DFT results

Mn2Fe3Pb (I41/amd) by DFT (r2SCAN) => volume 14.9 Å³ per atom
La5CS4 (I4/m, no. 87) by DFT (r2SCAN) => volume 24.8 Å³ per atom
bismuth zirconium telluride BiZr4Te3 (Pmmn, no. 59) by DFT (r2SCAN) => volume 26.8 Å³ per atom
tungsten aluminum boride W2AlB2 (P4/mbm, no. 127) by DFT (r2SCAN) => volume 10.8 Å³ per atom